{"formula": "SrMg2H6(10-11) surface", "sg": "P-31m", "case": "10.0 Å thick film", "xc": "hybrid DFT (HSE06)", "remark": "doubtful: the run may have ended in a false, metastable or unconverged electronic or spin state", "valence band maximum below the vacuum level [eV]": 5.97}
{"formula": "CaLa2ZrO6(010) surface", "sg": "P21/c", "case": "9.0 Å thick film", "xc": "hybrid DFT (HSE06)", "valence band maximum below the vacuum level [eV]": 6.16}
{"formula": "CsAgCl2", "sg": "Cmcm", "case": "(001) surface, 5.5 Å film", "xc": "DFT (LDA)", "valence band maximum below the vacuum level [eV]": 5.74}
{"formula": "In2Ga2BAs5(11-20) surface", "sg": "R3m", "case": "4.0 Å thick film", "xc": "DFT (r2SCAN)", "valence band maximum below the vacuum level [eV]": 5.50}
{"formula": "LaCuO3(010) surface", "sg": "Ama2", "case": "19.0 Å thick film", "xc": "r2SCAN+rVV10", "valence band maximum below the vacuum level [eV]": 4.87}
{"formula": "MgLa2O4", "sg": "Cmce", "case": "(110) surface, 5.0 Å film", "xc": "LAK", "valence band maximum below the vacuum level [eV]": 4.62}
{"formula": "InSbTe2(11-20) surface", "sg": "R3m", "case": "10.7 Å thick film", "xc": "MGGAC", "valence band maximum below the vacuum level [eV]": 4.30}
{"formula": "CuAsO2", "sg": "P-1", "case": "free-standing 2D crystal, 3-layer stack", "xc": "r2SCAN+D3(BJ)", "valence band maximum below the vacuum level [eV]": 4.53}
{"formula": "CsFeGaF6(11-20) surface", "sg": "P312", "case": "8.1 Å thick film", "xc": "HISS", "valence band maximum below the vacuum level [eV]": 7.03}
{"formula": "IrAsTe(001) surface", "sg": "P21/c", "case": "12.4 Å thick film", "xc": "LAK", "valence band maximum below the vacuum level [eV]": 4.85}
{"formula": "Cs3H2F(001) surface", "sg": "Immm", "case": "19.6 Å thick film", "xc": "DFT (r2SCAN)", "valence band maximum below the vacuum level [eV]": 3.16}
{"formula": "sodium tetrathiotantalate(100) surface", "sg": "I-42m", "case": "9.2 Å thick film", "xc": "HISS", "valence band maximum below the vacuum level [eV]": 6.55}